Compound  Space group  Theory  Calculated band gap [eV]
CaCo2BP  I4mm  HSE06  0.00